wurtzite BeTe(10-10) surface; r²SCAN; semilocal ionisation energy 5.33 eV; semilocal electron affinity 2.76 eV
orthorhombic Al2BeO6Si (Cmcm); r²SCAN; shear modulus 148 GPa; Young's modulus 363 GPa
tetragonal S2Si (I-42d); HSE06; calculated least direct gap 4.15 eV
orthorhombic Al2As3In (Cmc21), face: (1 0 0); a search for surface states (r²SCAN); calculated part of the gap that surface states fill 0.11 eV; calculated reach of filled surface states into the gap 0.00 eV; calculated reach of empty surface states into the gap 0.11 eV
hexagonal CTi3 (P-6m2); PBEsol; formation energy -0.5 eV per atom
rhombohedral Bi2S3 (R-3m); vdW-DF-cx; density 6.65 g/cm³; energy above competing phases 26 meV/atom; vs experiment: Bi2S3 (bismuthinite, Pnma): density = 6.81 g/cm³ (mineral, from specific gravity)
Mg4ZnO5 (C2/m); r²SCAN; volume 9 Å³ per atom
Ta5B6 (Cmmm), (081) surface; r²SCAN; work function 4.7 eV
cubic Al3Pa (Pm-3m); r²SCAN; formation energy -0.3 eV per atom
hexagonal CdS6Ta3 (P6322); r²SCAN; density 7.14 g/cm³; energy above competing phases -13 meV/atom; cohesive energy 5.43 eV/atom; states at Fermi level 0.31 per eV per atom
orthorhombic O3RhY(102) surface (Pnma); r²SCAN; surface energy 2.0 J/m²
orthorhombic LaNi4Ru (Cmmm), interstitial H atom (H_i); r²SCAN; binding energy of one added H atom 0.10 eV; volume that one added H atom takes up -0.5 Å³; change of the cell's net moment with one H atom added -1.49 μB; net moment lost on adding one H atom 1.49 μB
hexagonal KMg3SbTe2 (P63mc); r²SCAN; volume 33 Å³ per atom
tetragonal BiCuI4(110) surface (P4122); r²SCAN; surface energy 0.1 J/m²
monoclinic Ca3CsNb8O16 (P2/c); r²SCAN; calculated band gap 0.0 eV
orthorhombic N4O4Si5 (Pca21); r²SCAN; formation energy -2.1 eV per atom
tetragonal Fe9Ga(310) surface (P4/m); r²SCAN; surface energy 2.4 J/m²
YSnSb4Te4 (R-3m); r²SCAN; magnetic moment 0.0 μB per atom
monoclinic O8Si3Sr2 (P21/c); r²SCAN; volume 14 Å³ per atom
tetragonal BiHfTa2 (P4/nmm); r²SCAN+rVV10; magnetic moment 0.0 μB per atom
triclinic Ba2CrNi8O32Sr2V7 (P1); r²SCAN+U; magnetic moment 0.0 μB per atom
trigonal Si (P-3m1); HSE06; calculated least direct gap 0.92 eV; vs experiment: Si (Fd-3m): smallest direct gap = 3.48 eV
cubic O7Pd2Sc2 (Fd-3m), neutral O vacancy (V_O), O-rich growth conditions; r²SCAN; formation energy 1.9 eV
tetragonal FeIn2Ti2 (I4/mmm); r²SCAN; magnetic moment 0.0 μB per atom
rhombohedral IrLaO6Rb3 (R-3c); HSE06; calculated least direct gap 2.08 eV
monoclinic C14Hf12Mo3 (Cm), treated as non-magnetic; r²SCAN; calculated band gap 0.0 eV
orthorhombic Al3CuN5P (C2221); r²SCAN; shear modulus 125 GPa; Young's modulus 315 GPa
trigonal Al2Ni6O9 (P-31m); HSE06; calculated band gap 5.0 eV
tetragonal Ba2HfKO7Ta (P4/nmm); r²SCAN; volume 15 Å³ per atom
monoclinic CrO7Si2(201) surface (C2), treated as non-magnetic; r²SCAN; surface energy 1.2 J/m²
monoclinic HgMoO4 (C2/c); r²SCAN; shear modulus 34 GPa; Young's modulus 88 GPa
tetragonal Ga2KO8SbTi (P42/m); r²SCAN; formation energy -2.2 eV per atom